First-principles data

## ordered Mg0.5Cd0.5Se0.25Te0.75 (Amm2), +2% [001] uniaxial strain, lateral dimensions fixed
GGA-PBE results
strain-induced change in total energy: 1.821 meV/atom
uniaxial stress (+ tensile, − compressive): 0.915 GPa

## Mg2CdZnO4 (Pm), +2% biaxial strain in the (001) plane, other dimensions held
GGA-PBEsol results
strain-induced change in total energy: 7.516 meV/atom
average in-plane normal stress (+ tensile, − compressive): 4.785 GPa

## HfTiNb2N4 (P2/m), +0.75% biaxial strain in the (001) plane
PET-MAD-S 1.6 (machine-learned potential) results
strain-induced change in total energy: 1.146 meV/atom
average in-plane normal stress (+ tensile, − compressive): 2.292 GPa

## orthorhombic TiLa2O5, biaxial ε∥ = -1%, (010) plane
r²SCAN results
strain-induced change in total energy: 1.964 meV/atom
average in-plane normal stress (+ tensile, − compressive): -1.812 GPa

## GaYN2 (P3m1), biaxial ε∥ = +1.2%, (0001) plane
HSE results
remark: doubtful: it includes the strain energy of another functional's geometry
strain-induced change in total energy: 1.569 meV/atom

## Al4CuRh (I422), [001] axis strained uniaxially by +3.6%
PET-OMAD-S (machine-learned potential) results
strain-induced change in total energy: 6.829 meV/atom
uniaxial stress (+ tensile, − compressive): 3.783 GPa

## WMoSe3Te (P3m1), -4.5% uniaxial strain along [1-100]
rev-vdW-DF2 results
strain-induced change in total energy: 24.41 meV/atom
uniaxial stress (+ tensile, − compressive): -8.146 GPa

## WVC2 (P-6m2), shear strain of +2.25% between the [1-100] and [0001] directions
PET-OMAD-S (machine-learned potential) results
strain-induced change in total energy: 2.154 meV/atom
τ_shear: 2.816 GPa

## ordered Ga0.875Al0.125Sb (Pmm2), biaxial ε∥ = -0.8%, (001) plane
PET-MAD-S 1.6 (machine-learned potential) results
strain-induced change in total energy: 0.863 meV/atom
average in-plane normal stress (+ tensile, − compressive): -0.605 GPa

## NbMo2Se4 (C2/m), +3% uniaxial strain along [001]
SevenNet-l3i5 (machine-learned potential) results
strain-induced change in total energy: 1.033 meV/atom
uniaxial stress (+ tensile, − compressive): 0.486 GPa

## GeBi4Te7 (P-3m1), biaxial ε∥ = +3%, (0001) plane
GFN1-xTB (tight binding) results
strain-induced change in total energy: 7.800 meV/atom
average in-plane normal stress (+ tensile, − compressive): 1.408 GPa

## ordered Ge2.5Si0.5N4 (Pm), +2% [001] uniaxial strain, lateral dimensions fixed
MACE-MPA-0 (machine-learned potential) results
strain-induced change in total energy: 4.163 meV/atom
uniaxial stress (+ tensile, − compressive): 5.265 GPa

## Al2Sc5N7 (R-3m), [11-20] axis strained uniaxially by +4.5%
PET-OMAD-S+D3(BJ) (machine-learned potential) results
strain-induced change in total energy: 23.34 meV/atom
uniaxial stress (+ tensile, − compressive): 15.97 GPa

## ordered In0.25Ga0.5Al0.25Sb (Pmm2), -2.4% (001) biaxial strain, out-of-plane dimension fixed
PET-OMAD-S (machine-learned potential) results
strain-induced change in total energy: 11.83 meV/atom
average in-plane normal stress (+ tensile, − compressive): -2.772 GPa

## ordered Sn0.5Si1.5GeC (Cm), [001] axis strained uniaxially by +1%
SevenNet-l3i5 (machine-learned potential) results
remark: doubtful: it relaxed to a cell whose proportions differ from the given one's by over 8%
strain-induced change in total energy: 0.640 meV/atom
uniaxial stress (+ tensile, − compressive): 1.198 GPa

## GaZn5 (P-6m2), -4.5% [1-100] uniaxial strain, lateral dimensions fixed
WC results
remark: doubtful
strain-induced change in total energy: 18.14 meV/atom